First-principles data

| compound | method | modulus of elasticity in shear [GPa] | modulus of elasticity in tension [GPa] |
|---|---|---|---|
| skutterudite cobalt triarsenide | r2SCAN | 97 | 231 |